Computed values

Q: What does binary-encounter-Bethe (BEB) theory on G0W0 levels//ωB97X-D3(BJ) give for gaseous ZrCl3(Me-amd) (name: trichloro(N,N'-dimethylacetamidinato)zirconium) (remark: not checked against measurements)?
A: The total ionization cross section at an incident electron energy of 70 eV is 29.9 Å², the total ionization cross section at an incident electron energy of 100 eV is 28.9 Å², the total ionization cross section at an incident electron energy of 200 eV is 22.7 Å², the total ionization cross section at an incident electron energy of 500 eV is 13.2 Å² and the total ionization cross section at an incident electron energy of 1000 eV is 7.95 Å².

Q: What does binary-encounter-Bethe (BEB) theory on G0W0 levels//ωB97X-D3(BJ) give for gaseous SiMe3(Me-amd) (name: (N,N'-dimethylacetamidinato)trimethylsilane) (remark: not checked against measurements)?
A: The total ionization cross section at an incident electron energy of 70 eV is 29.4 Å², the total ionization cross section at an incident electron energy of 100 eV is 28.4 Å², the total ionization cross section at an incident electron energy of 200 eV is 22.2 Å², the total ionization cross section at an incident electron energy of 500 eV is 12.9 Å² and the total ionization cross section at an incident electron energy of 1000 eV is 7.77 Å².

Q: What does binary-encounter-Bethe (BEB) theory on G0W0 levels//ωB97X-D3(BJ) give for gaseous InMe3(NH3) (name: amminetrimethylindium) (remark: not checked against measurements)?
A: The total ionization cross section at an incident electron energy of 70 eV is 18.6 Å², the total ionization cross section at an incident electron energy of 100 eV is 18.0 Å², the total ionization cross section at an incident electron energy of 200 eV is 14.3 Å², the total ionization cross section at an incident electron energy of 500 eV is 8.51 Å² and the total ionization cross section at an incident electron energy of 1000 eV is 5.19 Å².

Task: estimate the binary-encounter-Bethe (BEB) theory on Hartree-Fock orbitals with an ωB97M-V threshold result for gaseous Nb(SiMe3)Cl4 (name: tetrachloro(trimethylsilyl)niobium) (remark: not checked against measurements).
Answer: total ionization cross section at an incident electron energy of 70 eV 27.4 Å², total ionization cross section at an incident electron energy of 100 eV 26.5 Å², total ionization cross section at an incident electron energy of 200 eV 20.7 Å², total ionization cross section at an incident electron energy of 500 eV 12.0 Å² and total ionization cross section at an incident electron energy of 1000 eV 7.20 Å²

Task: estimate the binary-encounter-Bethe (BEB) theory on G0W0 levels//ωB97X-D3(BJ) result for gaseous SnMeBr2 (name: dibromo(methyl)tin) (remark: not checked against measurements).
Answer: total ionization cross section at an incident electron energy of 70 eV 16.1 Å², total ionization cross section at an incident electron energy of 100 eV 14.9 Å², total ionization cross section at an incident electron energy of 200 eV 11.0 Å², total ionization cross section at an incident electron energy of 500 eV 6.11 Å² and total ionization cross section at an incident electron energy of 1000 eV 3.61 Å²

Task: estimate the binary-encounter-Bethe (BEB) theory on G0W0 levels//ωB97X-D3(BJ) result for gaseous GeMe3(NH2) (name: aminotrimethylgermane) (remark: not checked against measurements).
Answer: total ionization cross section at an incident electron energy of 70 eV 16.3 Å², total ionization cross section at an incident electron energy of 100 eV 15.6 Å², total ionization cross section at an incident electron energy of 200 eV 12.1 Å², total ionization cross section at an incident electron energy of 500 eV 6.97 Å² and total ionization cross section at an incident electron energy of 1000 eV 4.19 Å²

Task: estimate the binary-encounter-Bethe (BEB) theory on G0W0 levels//ωB97X-D3(BJ) result for gaseous HCNH (name: iminomethyl radical) (remark: not checked against measurements).
Answer: total ionization cross section at an incident electron energy of 70 eV 4.51 Å², total ionization cross section at an incident electron energy of 100 eV 4.44 Å², total ionization cross section at an incident electron energy of 200 eV 3.59 Å², total ionization cross section at an incident electron energy of 500 eV 2.13 Å² and total ionization cross section at an incident electron energy of 1000 eV 1.30 Å²

Q: What does binary-encounter-Bethe (BEB) theory on G0W0 levels//ωB97X-D3(BJ) give for gaseous Sn(OtBu)3 (name: tris(tert-butoxo)tin) (remark: not checked against measurements)?
A: The total ionization cross section at an incident electron energy of 70 eV is 44.8 Å², the total ionization cross section at an incident electron energy of 100 eV is 43.7 Å², the total ionization cross section at an incident electron energy of 200 eV is 34.7 Å², the total ionization cross section at an incident electron energy of 500 eV is 20.4 Å² and the total ionization cross section at an incident electron energy of 1000 eV is 12.3 Å².